Calculated properties

half-Heusler MgCuSb | r2SCAN + spin-orbit coupling (remark: The undoped crystal's own electrons and holes change the coefficient by 10 μV/K or more up to 10²¹ per cm³ at 300 K, up to 10²¹ at 600 K and up to 10²¹ at 900 K, and the second set's often at heavier doping and lower temperature too. Those values hang on the overlap, and on giving electrons and holes the same relaxation time. r2SCAN can close a real gap. HSE06 gives these bands no gap) | intrinsic carrier concentration at 300 K: 5e+20 per cm³ | intrinsic carrier concentration at 600 K: 5.2e+20 per cm³ | intrinsic carrier concentration at 900 K: 5.6e+20 per cm³
Ca5Al2Sb6 [Pbam] | r2SCAN + spin-orbit coupling (remark: The undoped crystal's own electrons and holes change the coefficient by 10 μV/K or more up to 10¹⁹ per cm³ at 600 K and up to 10²⁰ at 900 K, and the second set's often at heavier doping and lower temperature too. Those values hang on the gap, and on giving electrons and holes the same relaxation time. r2SCAN usually makes a gap too narrow. HSE06 gives these bands a gap of 0.55 eV) | intrinsic carrier concentration at 300 K: 4.4e+16 per cm³ | intrinsic carrier concentration at 600 K: 3.3e+18 per cm³ | intrinsic carrier concentration at 900 K: 1.8e+19 per cm³
SrYAuTe3 [P21/m] | HSE06 + spin-orbit coupling | intrinsic carrier concentration at 600 K: 1.1e+16 per cm³ | intrinsic carrier concentration at 900 K: 2.9e+17 per cm³
Ba2Bi2S5 [C2/m] | HSE06 + spin-orbit coupling | intrinsic carrier concentration at 600 K: 3.9e+14 per cm³ | intrinsic carrier concentration at 900 K: 5.5e+16 per cm³
AgCd2AlO4 [I-42m] | r2SCAN + spin-orbit coupling (remark: The undoped crystal's own electrons and holes change the coefficient by 10 μV/K or more up to 10¹⁸ per cm³ at 300 K, up to 10²⁰ at 600 K and up to 10²⁰ at 900 K, and the second set's often at heavier doping and lower temperature too. Those values, of which some even have their sign reversed, hang on the gap, and on giving electrons and holes the same relaxation time. r2SCAN usually makes a gap too narrow. HSE06 gives these bands a gap of 1.34 eV) | intrinsic carrier concentration at 300 K: 2.5e+17 per cm³ | intrinsic carrier concentration at 600 K: 7.6e+18 per cm³ | intrinsic carrier concentration at 900 K: 2.8e+19 per cm³
RhIn3 [P42/mnm] | HSE06 + spin-orbit coupling | intrinsic carrier concentration at 300 K: 7.3e+20 per cm³ | intrinsic carrier concentration at 600 K: 7.6e+20 per cm³ | intrinsic carrier concentration at 900 K: 8.2e+20 per cm³
ZrGeSe3S [Cmc21] | HSE06 + spin-orbit coupling | intrinsic carrier concentration at 600 K: 3.8e+14 per cm³ | intrinsic carrier concentration at 900 K: 4.4e+16 per cm³
In3AlP4 [P-43m] | r2SCAN + spin-orbit coupling | intrinsic carrier concentration at 900 K: 1.2e+15 per cm³
Cu2HgSnTe2S2 [C2] | r2SCAN + spin-orbit coupling (remark: The undoped crystal's own electrons and holes change the coefficient by 10 μV/K or more up to 10¹⁹ per cm³ at 300 K, up to 10²⁰ at 600 K and up to 10²⁰ at 900 K, and the second set's often at heavier doping and lower temperature too. Those values, of which some even have their sign reversed, hang on the gap, and on giving electrons and holes the same relaxation time. r2SCAN usually makes a gap too narrow. HSE06 gives these bands a gap of 0.51 eV) | intrinsic carrier concentration at 300 K: 1.1e+18 per cm³ | intrinsic carrier concentration at 600 K: 7.8e+18 per cm³ | intrinsic carrier concentration at 900 K: 2.6e+19 per cm³
BeCdSn2P4 [I-4] | r2SCAN + spin-orbit coupling | intrinsic carrier concentration at 600 K: 5.9e+14 per cm³ | intrinsic carrier concentration at 900 K: 5.8e+16 per cm³
Ag2PdF6 [P42/mnm] | r2SCAN + spin-orbit coupling (remark: The undoped crystal's own electrons and holes change the coefficient by 10 μV/K or more up to 10¹⁸ per cm³ at 600 K and up to 10²⁰ at 900 K, and the second set's often at heavier doping and lower temperature too. Those values, of which some even have their sign reversed, hang on the gap, and on giving electrons and holes the same relaxation time. r2SCAN usually makes a gap too narrow. HSE06 gives these bands a gap of 1.92 eV; The holes are so heavy that they may hop rather than move in bands, which the calculation assumes) | intrinsic carrier concentration at 600 K: 9.9e+16 per cm³ | intrinsic carrier concentration at 900 K: 4.1e+18 per cm³
HoBi [Fm-3m] | DFT-HSE06 | intrinsic carrier concentration at 300 K: 4.2e+20 per cm³ | intrinsic carrier concentration at 600 K: 4.3e+20 per cm³ | intrinsic carrier concentration at 900 K: 4.5e+20 per cm³
Ca2MgBiSb [Cmc21] | r2SCAN + spin-orbit coupling (remark: The undoped crystal's own electrons and holes change the coefficient by 10 μV/K or more up to 10¹⁹ per cm³ at 600 K and up to 10¹⁹ at 900 K, and the second set's often at heavier doping and lower temperature too. Those values hang on the gap, and on giving electrons and holes the same relaxation time. r2SCAN usually makes a gap too narrow. HSE06 gives these bands a gap of 0.35 eV) | intrinsic carrier concentration at 300 K: 4e+16 per cm³ | intrinsic carrier concentration at 600 K: 1.4e+18 per cm³ | intrinsic carrier concentration at 900 K: 6.1e+18 per cm³
Ag3(SeO4)F [P-43m] | r2SCAN + spin-orbit coupling (remark: The undoped crystal's own electrons and holes change the coefficient by 10 μV/K or more up to 10¹⁸ per cm³ at 600 K and up to 10²⁰ at 900 K, and the second set's often at heavier doping and lower temperature too. Those values, of which some even have their sign reversed, hang on the gap, and on giving electrons and holes the same relaxation time. r2SCAN usually makes a gap too narrow. HSE06 gives these bands a gap of 1.97 eV) | intrinsic carrier concentration at 600 K: 2.3e+17 per cm³ | intrinsic carrier concentration at 900 K: 3.8e+18 per cm³
Zn2VN3 [Cmc21] | r2SCAN + spin-orbit coupling | intrinsic carrier concentration at 900 K: 2e+16 per cm³
antiperovskite Sm3AlC | r2SCAN + spin-orbit coupling (remark: The undoped crystal's own electrons and holes change the coefficient by 10 μV/K or more up to 10²⁰ per cm³ at 300 K, up to 10²¹ at 600 K and up to 10²¹ at 900 K, and the second set's often at heavier doping and lower temperature too. Those values hang on the overlap, and on giving electrons and holes the same relaxation time. r2SCAN can close a real gap) | intrinsic carrier concentration at 300 K: 2.5e+20 per cm³ | intrinsic carrier concentration at 600 K: 4.4e+20 per cm³ | intrinsic carrier concentration at 900 K: 6.9e+20 per cm³